Compound & Case & Method & Remark & Fraction of reflected electrons that keep their in-plane wavevector & Fraction of electrons reflected into another band \\
\hline
bcc Mo(211) surface with one Ti adatom per surface cell & slab cell with in-plane area A = 146 Å^2 & DFT-r2SCAN & not checked against measurements & 0.63 & 0.32 \\
bcc W(100) roughened by a two-layer-high mound of about one monolayer of its own atoms & slab cell with in-plane area A = 161 Å^2 & DFT-r2SCAN & not checked against measurements; the bare face reconstructs in this cell & 0.39 & 0.42 \\
C54 TiSi2(001) with one adsorbed F atom per cell & 157 Å² surface cell, with a the shortest axis and c the longest & DFT-r2SCAN & not checked against measurements; the bare face reconstructs in this cell & 0.59 & 0.36 \\
H/Ru(11-20) (hcp Ru) at 7.5 H atoms/nm² after random deposition and annealing & 2-sample average, 80 Å² lateral cell & DFT-r2SCAN & not checked against measurements & 0.75 & 0.53 \\